Computed values

α-quartz SiO2(0001) with 9.7 geminal silanols per nm², etch step (*O)2SiF2 + MeOH(g) → (*O)SiF2(OCH3) + *OH (MeOH breaking the Si-O back bond), 1.44 nm² cell
functional: r2SCAN+rVV10
remark: this method missed its lab check on barriers; a higher saddle may lie on the way
activation barrier (from the adsorbed state): 1.27 eV
transition-state energy (relative to the separated reactants): 0.43 eV
reverse barrier: 0.75 eV

bare Si(100), with buckled dimers (p(2×2)), reaction SiCl4 → SiCl3* + Cl* (dissociative adsorption), periodic cell with a 1.18 nm² cross section
functional: HSE06-D3(BJ)//r2SCAN+rVV10
remark: r2SCAN+rVV10 missed its lab check on barriers
activation barrier (from the adsorbed state): 0.23 eV
transition-state energy (relative to the separated reactants): -0.40 eV
reverse barrier: 2.07 eV
overall barrier (largest rise from any state to a later one): 0.23 eV